{"compound": "reduced-density amorphous InGaZnO4 (ρ = 5.53 g cm⁻³)", "system": "In atom (neighbours O at 2.11, 2.12, 2.14, 2.23, 2.29 and 2.32 Å; nearest metal Ga at 3.07 Å; 5.43 Å from the defect) at an O vacancy (charge +1; the missing O was bonded to 3 In; nearest metals In at 2.1 Å, In at 2.3 Å, In at 2.4 Å, Ga at 3.6 Å and Zn at 3.7 Å)", "method": "r2SCAN", "remark": "a learned potential made the glass; this form is never the stable one in HSE06", "s-orbital spin population in the atom's PAW sphere [electrons]": 0.004, "atomic p spin population (PAW sphere) [electrons]": 0.001, "l = 2 spin population in the atom's PAW augmentation sphere [electrons]": 0.001}